{"formula": "Al6PAs3Sb2", "sg": "P-4m2, No. 115", "xc": "PBEsol", "energy of formation [eV/atom]": -0.32}
{"formula": "Pb2AlNbO6", "sg": "Fm-3m, No. 225", "xc": "PBEsol", "energy of formation [eV/atom]": -2.23}
{"formula": "Ba3SrCo2Pd2N2", "sg": "Fmmm", "xc": "LDA", "remark": "doubtful: it includes the strain energy of another functional's geometry", "energy of formation [eV/atom]": -0.56}
{"formula": "Hf2Zr2S3Se5", "sg": "P3m1, No. 156", "xc": "HSE06+D3(BJ)", "energy of formation [eV/atom]": -1.66}
{"formula": "ZrRuAl", "sg": "Cmcm, No. 63", "xc": "HSE06", "energy of formation [eV/atom]": -0.77}
{"formula": "PtRh2Al4", "sg": "Cmmm, No. 65", "xc": "r2SCAN", "energy of formation [eV/atom]": -1.03}
{"formula": "Ti4RhAg", "sg": "P4/mmm, No. 123", "xc": "HSE06", "remark": "doubtful: it includes the strain energy of another functional's geometry", "energy of formation [eV/atom]": -0.40}
{"formula": "NbPt2", "sg": "Immm, No. 71", "xc": "MS-PBEl", "energy of formation [eV/atom]": -0.78}
{"formula": "IrBiP", "sg": "P21/c, No. 14", "xc": "HSE06", "energy of formation [eV/atom]": -0.52}
{"formula": "ZrWSn2Se3S5", "sg": "P1, No. 1", "xc": "PET-MAD-S 1.6 (machine-learned potential)", "energy of formation [eV/atom]": -0.78}
{"formula": "KMgSb", "sg": "P4/nmm", "xc": "PBEsol", "energy of formation [eV/atom]": -0.60}
{"formula": "Hf2CSb", "sg": "R-3m", "xc": "MS1", "energy of formation [eV/atom]": -0.71}
{"formula": "Mn3Ga", "sg": "Fm-3m, No. 225", "xc": "HSE06", "energy of formation [eV/atom]": -0.13}
{"formula": "Sn2As2STe4", "sg": "P-3m1, No. 164", "xc": "LDA", "remark": "doubtful: it includes the strain energy of another functional's geometry", "energy of formation [eV/atom]": -0.16}
{"formula": "CsInCdBr6", "sg": "P312, No. 149", "xc": "r2SCAN", "energy of formation [eV/atom]": -1.40}
{"formula": "PtS2O8", "sg": "C2/m, No. 12", "xc": "SCAN+rVV10", "remark": "doubtful: it relaxed to a cell whose proportions differ from the given one's by over 8%", "energy of formation [eV/atom]": -1.17}
{"formula": "YGa4AlAs6", "sg": "P3m1", "xc": "r2SCAN+D3(BJ)", "energy of formation [eV/atom]": -0.54}
{"formula": "Mg2V2O7", "sg": "C2/m", "xc": "PBEsol", "energy of formation [eV/atom]": -2.59, "experiment": "Mg2V2O7 (triclinic, P-1): formation enthalpy -2835.9 kJ/mol (298 K)"}
{"formula": "Ge2SSe3", "sg": "Cm, No. 8", "xc": "PET-MAD-S 1.6+D3(BJ) (machine-learned potential)", "energy of formation [eV/atom]": -0.30}
{"formula": "In5Al2As4Bi3", "sg": "R3m, No. 160", "xc": "PBEsol", "energy of formation [eV/atom]": -0.06}
{"formula": "Ti2Ru3P2", "sg": "R3m, No. 160", "xc": "r2SCAN+SOC", "energy of formation [eV/atom]": -0.80}
{"formula": "In2Al2AsSb3", "sg": "P3m1", "xc": "optB88-vdW", "energy of formation [eV/atom]": -0.22}
{"formula": "Ti3Ir2AuGa2Al", "sg": "Amm2, No. 38", "xc": "HSE06", "energy of formation [eV/atom]": -0.80}
{"formula": "Cu2ZnGeS2Se2", "sg": "Fmm2, No. 42", "xc": "r2SCAN", "energy of formation [eV/atom]": -0.50}
{"formula": "TiNi4Ga", "sg": "Cmmm, No. 65", "xc": "BEEF-vdW", "energy of formation [eV/atom]": -0.25}
{"formula": "SrMg2InGe", "sg": "I4mm", "xc": "HSE06", "remark": "doubtful: it includes the strain energy of another functional's geometry", "energy of formation [eV/atom]": -0.42}
{"formula": "YHfZr", "sg": "P3m1", "xc": "rev-vdW-DF2", "energy of formation [eV/atom]": 0.11}
{"formula": "Ta2CN", "sg": "Cmc21, No. 36", "xc": "MS2", "energy of formation [eV/atom]": -0.72}
{"formula": "Hf2TiCN2", "sg": "Imm2, No. 44", "xc": "WC", "remark": "doubtful: it includes the strain energy of another functional's geometry", "energy of formation [eV/atom]": -1.59}
{"formula": "Sn2Se3S", "sg": "C2, No. 5", "xc": "PBEsol", "energy of formation [eV/atom]": -0.28}
{"formula": "CaIrGaMg", "sg": "R3m, No. 160", "xc": "PET-OMAD-S (machine-learned potential)", "energy of formation [eV/atom]": -0.33}
{"formula": "HgCd4S2Te3", "sg": "R3m, No. 160", "xc": "MS0", "remark": "doubtful: it includes the strain energy of another functional's geometry", "energy of formation [eV/atom]": -0.45}